Task: estimate the r²SCAN result for Bi2O3 (No. 167).
Answer: magnitude of e²qQ/h at the O site 3.01 MHz and highest O NQR frequency 0.896 MHz